* bare W(110) versus amorphous Si3N4 with surface densities of 4.3 nm⁻² NH2 and 4.3 nm⁻² NH, initial uptake of HfI4 after the inhibitor 3-hexyne (100 Pa; a layer with a one-molecule gap in each cell wherever it stays), precursor gas at 10 Pa: transition-state theory on rev-vdW-DF2//r2SCAN+rVV10 (no better than guessing on published processes) (remark: this method missed its lab check on sticking probabilities; first steps on ideal surfaces, not a film's selectivity; one patch of a glass that a learned potential made; the slab has a lower form; this approach missed its lab check on selectivity; uptake on Si3N4 may be too high; uptake on W(110) may be too high) lg of the substrate-to-substrate uptake rate ratio, W(110) divided by Si3N4, T = 150 °C 0.0, lg of the substrate-to-substrate uptake rate ratio, W(110) divided by Si3N4, T = 250 °C 0.0